DFT results

With DFT-HSE06, we obtain for the N–O complex (N(C)–O(C)) in 4H-carborundum (on the hexagonal site of C and the hexagonal site of C, net spin 1 μB at charge +2 and 0 μB at charge +1, in a metastable form at charge +1) (remark: the pair isn't bound at some charges; such values missed their lab check) an E_rel (q = +2, from the q = +1 geometry) of 1.10 eV, a Huang–Rhys factor S for relaxation in charge state +2 from the geometry of charge state +1 of 27, an effective vibrational energy ħΩ of the charge +2 state along the +2/+1 configuration coordinate of 38 meV, an E_rel (q = +1, from the q = +2 geometry) of 0.61 eV, a Huang–Rhys factor S for relaxation in charge state +1 from the geometry of charge state +2 of 15 and an effective vibrational energy ħΩ of the charge +1 state along the +2/+1 configuration coordinate of 36 meV.